Y2PTe (P63/mmc), (11-20) surface, 4.1 Å film by PET-OMat-S (machine-learned potential) => surface energy 0.9 J/m2
AlV₃W₂ (P4/mmm), neutral antisite tungsten on the aluminum sublattice (W_Al), 24-atom cell, from the pure elements by GGA-PBEsol => formation energy 0.6 eV
GdNi₂ (Fd-3m), neutral nickel vacancy (VNi), 24-atom cell by GGA-PBEsol => density of states within about 0.4 eV of the Fermi level 0.744 states/eV per atom, spin polarisation near the Fermi level -6.09 %, net spin moment of the cell 56.63 μB, largest spin moment on one atom 6.992 μB
HfNi2Cu (I4/mmm), (100) surface, 7.5 Å film by HSE => density of states within about 0.2 eV of the Fermi level 0.594 states/eV per atom
Pt₂S₂Se₄Zr (Cm), freestanding sheet, 2 layers by rVV10 (remark: doubtful) => electron affinity 5.2 eV
CaCu₂Sr₂ (P4/mbm), neutral antisite strontium on the calcium sublattice (SrCa), 30-atom cell, from the pure elements by r²SCAN => formation energy 0.1 eV
BaMgPdSr(11-20) surface (R3m), 11.4 Å film by r²SCAN => density of states within about 0.2 eV of the Fermi level 0.657 states/eV per atom
RhSn₂ (Fm-3m), bismuth substitutional on tin (BiSn), 1 in 16 by OFR2 (remark: doubtful: it includes the strain energy of another functional's geometry) => substitution energy 0.5 eV
AgGaOS(001) surface (P2₁/c), 11.6 Å film by r²SCAN => ionization energy 6.3 eV
discandium carbide (P-3m1), rhenium substitutional on scandium (ReSc), 1 in 18 by r2SCAN+rVV10 => density of states within about 0.4 eV of the Fermi level 0.768 states/eV per atom
B-type scandium oxide (C2/m), cadmium substitutional on scandium (CdSc) (site 2 of 3), 1 in 18 by r²SCAN => net spin moment of the cell 0.988 μB, largest spin moment on one atom 0.222 μB
YScCu2O2TeSe (Imm2) by r²SCAN => mean distance from Te to its 4 nearest neighbours 2.623 Å
InScZr(100) surface (I4mm), 6.6 Å film by r2SCAN+D3(BJ) => computed band gap 0.0 eV
As₂In₅N₂P(100) surface (Imm2), 5.9 Å film by GGA-PBEsol => surface energy 0.7 J/m2
Co₂Pt₃(110) surface (I4/mmm), 7.6 Å film by mBEEF => density of states within about 0.2 eV of the Fermi level 0.933 states/eV per atom, spin polarisation near the Fermi level -41.06 %, largest spin moment on one atom 2.171 μB
C₅NbSi₄ (I-4m2), neutral antisite silicon on the niobium sublattice (SiNb), 50-atom cell, from the pure elements by r²SCAN (remark: doubtful: the cells may differ in a second way, such as a distortion that only some of them made, so their differences needn't come from the stated change) => formation energy -1.7 eV